Calculated properties

| Compound | Symmetry | Theory | Result |
|---|---|---|---|
| Dy$_2$AlGe$_2$ | P4/mbm, no. 127 | r2SCAN | elastic constant C$_{11}$ 131 GPa; elastic constant C$_{12}$ 57.0 GPa; elastic constant C$_{13}$ 64.4 GPa; elastic constant C$_{33}$ 158 GPa; elastic constant C$_{44}$ 86.9 GPa; elastic constant C$_{66}$ 47.0 GPa |
| Pd$_6$Cu$_5$Ga | Cmmm, no. 65 | r2SCAN | elastic constant C$_{44}$ 99.9 GPa; elastic constant C$_{55}$ 99.5 GPa; elastic constant C$_{66}$ 21.4 GPa |
| ZrTaS$_4$ | P2/m, no. 10 | r²SCAN+rVV10 | elastic constant C$_{44}$ 13.2 GPa; elastic constant C$_{55}$ 13.1 GPa; elastic constant C$_{66}$ 64.1 GPa; elastic constant C$_{15}$ 4.8 GPa; elastic constant C$_{25}$ -4.7 GPa; elastic constant C$_{35}$ 0.2 GPa |
| Cs$_2$Tb$_6$N$_2$Te$_7$ | C2/m, no. 12 | r²SCAN+rVV10 | elastic constant C$_{44}$ 16.9 GPa; elastic constant C$_{55}$ 20.7 GPa; elastic constant C$_{66}$ 17.5 GPa; elastic constant C$_{15}$ 1.7 GPa; elastic constant C$_{25}$ 7.4 GPa; elastic constant C$_{35}$ 6.9 GPa |